| formula | space group | case | functional | remark | isotropic part of the ¹³⁹La hyperfine tensor [MHz] | axial component T of the ¹³⁹La A-tensor (A∥ = a_iso + 2T) [MHz] |
|---|---|---|---|---|---|---|
| hexagonal lanthanum oxide | P-3m1 | oxygen–oxygen defect pair (O_i–O_i), charge -1, spin 1/2, about C1 symmetry, nucleus: La with 7 O at 2.32 to 2.78 Å, 4.81 Å from the atom with the most spin | HSE06 | this charge is never the stable one; the isotropic part lacks core polarization | 43.7 | 7.27 |